{"formula": "MgSc4CdAl2", "sg": "R-3m", "case": "neutral antisite Sc on the Al sublattice, 32-atom cell", "xc": "DFT-LDA", "mean outward shift of the defect site's first shell of neighbours [Å]": -0.006, "largest shift of a host atom [Å]": 0.134}
{"formula": "MoReS2Te2", "sg": "Imm2", "case": "neutral S-on-Mo antisite, 24-atom cell, from the pure elements", "xc": "r2SCAN+SOC", "remark": "doubtful: it includes the strain energy of another functional's geometry", "formation energy [eV]": 3.4}
{"formula": "RuRh", "sg": "C2/m", "case": "(001) surface, 12.3 Å film", "xc": "DFT (PBEsol)", "density of states within about 0.2 eV of the Fermi level [states/eV per atom]": 1.337}
{"formula": "Ge3Hf3N8", "sg": "P-6", "case": "Al atom occupying a Ge lattice site, 1 in 6", "xc": "DFT (PBE)", "remark": "doubtful", "net spin moment of the cell [μB]": 0.975}
{"formula": "Nb2Mo3 (1 0 0) surface", "sg": "C2/m", "case": "6.5 Å film", "xc": "DFT (PBEsol)", "density of states within about 0.2 eV of the Fermi level [states/eV per atom]": 1.194}
{"formula": "In3AlGa2N6 (10-10) surface", "sg": "P31m", "case": "5.1 Å film", "xc": "DFT (r2SCAN)", "theoretical band gap [eV]": 0.9}
{"formula": "Pt3PdGeSi3", "sg": "Pm", "case": "As atom occupying a Si lattice site (next to 1 Pd, 5 Pt and 2 Si), 1 in 12", "xc": "DFT (PBEsol)", "density of states within about 0.4 eV of the Fermi level [states/eV per atom]": 0.274}
{"formula": "tetragonal Cu2CdGeSe4", "case": "Hg atom occupying a Cu lattice site, 1 in 8", "xc": "PBE+D3(BJ)", "theoretical gap between filled and empty levels [eV]": 0.000}
{"formula": "In6As3Sb2P", "sg": "P31m", "xc": "DFT (PBE)", "remark": "doubtful: it includes the strain energy of another functional's geometry", "energy of mixing from In2AsSb and In2AsP in the P3m1 structure [meV/atom]": -4.016}
{"formula": "In2AlGaO6", "sg": "R3", "case": "Zn substituting for In (site 2 of 2), 12.5% Zn", "xc": "DFT (PBEsol)", "lattice constant a [Å]": 5.188, "lattice constant c [Å]": 13.57, "mean distance from the doped site to its 6 nearest neighbours [Å]": 2.135, "change in volume per atom [%]": -0.961}
{"formula": "ScNbSi2", "sg": "Pmn21", "xc": "PET-OMat-S+D3(BJ) (machine-learned potential)", "formation energy [eV per atom]": -0.8}
{"formula": "GaAl2P2As", "sg": "P3m1", "xc": "revPBE+D3(BJ)", "remark": "doubtful: it includes the strain energy of another functional's geometry", "formation energy [eV per atom]": -0.4}
{"formula": "InGaSe2", "sg": "Pm", "xc": "PBE+D3(BJ)", "volume [Å³ per atom]": 27}
{"formula": "NiB", "sg": "Cmcm", "case": "(001) surface, 8.9 Å film", "xc": "DFT (PBEsol)", "surface energy [J/m²]": 2.8}
{"formula": "CoNiGeSi (0 1 0) surface", "sg": "P21/m", "case": "9.8 Å film", "xc": "DFT-LDA", "remark": "doubtful: it includes the strain energy of another functional's geometry", "surface energy [J/m²]": 2.2}
{"formula": "CsRbNaScF6", "sg": "F-43m", "xc": "revPBE", "formation energy [eV per atom]": -3.2}
{"formula": "antifluorite Li2Se", "sg": "Fm-3m", "case": "(111) surface, 17.2 Å film", "xc": "PET-OMat-S (machine-learned potential)", "surface energy [J/m²]": 0.3}
{"formula": "TiCrSe2 (11-20) surface", "sg": "P-3m1", "case": "7.1 Å film", "xc": "PET-OMat-S (machine-learned potential)", "surface energy [J/m²]": 0.5}
{"formula": "HfNi2Si2", "sg": "I4/mmm", "xc": "PET-OMat-S (machine-learned potential)", "volume [Å³ per atom]": 14}
{"formula": "Ba2ZrPbO6", "sg": "Fm-3m", "case": "neutral antisite Pb on the Ba sublattice, 40-atom cell", "xc": "DFT (r2SCAN)", "theoretical widest gap near the Fermi level [eV]": 2.736, "theoretical gap between filled and empty levels [eV]": 2.736}
{"formula": "SnO", "sg": "Pmn21", "case": "2D slab, 2 layers", "xc": "DFT-LDA", "theoretical smallest direct gap [eV]": 2.300, "expt.": "bulk SnO (P4/nmm): smallest direct gap 2.27 eV"}
{"formula": "A15 Nb3Bi", "xc": "DFT (r2SCAN)", "density of states within about 0.4 eV of the Fermi level [states/eV per atom]": 0.592, "shear modulus (Hill average) [GPa]": 69.59, "Young's modulus (Hill average) [GPa]": 183.4, "elastic constant C11 [GPa]": 302.5, "elastic constant C12 [GPa]": 100.8, "elastic constant C44 [GPa]": 54.09}
{"formula": "gamma-MoNi3", "xc": "PW91", "density of states within about 0.2 eV of the Fermi level [states/eV per atom]": 0.750}
{"formula": "TaWMoP3 (0 1 0) surface", "sg": "Amm2", "case": "6.5 Å film", "xc": "DFT (PBEsol)", "work function [eV]": 4.5}
{"formula": "Si3GeO8", "sg": "C2", "xc": "DFT (PBE)", "density [g/cm³]": 2.566, "mean distance to the nearest neighbour [Å]": 1.639, "lattice constant a [Å]": 7.206, "lattice constant b [Å]": 7.203, "lattice constant c [Å]": 7.106, "β of the conventional cell [°]": 90.29}
{"formula": "Sn2Si3C2Ge3 (11-20) surface", "sg": "R3m", "case": "5.6 Å film", "xc": "DFT (PBEsol)", "surface energy [J/m²]": 0.6}
{"formula": "AlN", "case": "2D slab", "xc": "DFT (PBEsol)", "mean distance to the nearest neighbour [Å]": 1.798, "height between the outermost atoms [Å]": 0.000, "mean distance from Al to its 3 nearest neighbours [Å]": 1.798}
{"formula": "hexagonal perovskite CsMgCl3 (11-20) surface", "case": "7.4 Å film", "xc": "HSE06@PBE", "ionization energy [eV]": 7.8}
{"formula": "2H-SiC", "case": "neutral antisite Si on the C sublattice, 36-atom cell, C-rich", "xc": "DFT (PBE)", "formation energy [eV]": 4.8}
{"formula": "SnW3O8", "sg": "Immm", "xc": "DFT-LDA", "density of states within about 0.4 eV of the Fermi level [states/eV per atom]": 0.422}
{"formula": "Sn3Ge3Si4", "sg": "Cm", "xc": "DFT (PBE)", "volume [Å³ per atom]": 26}
{"formula": "Mg2ZnO3 (0 0 1) surface", "sg": "Immm", "case": "17.9 Å film", "xc": "PBE+D3", "theoretical band gap [eV]": 1.4}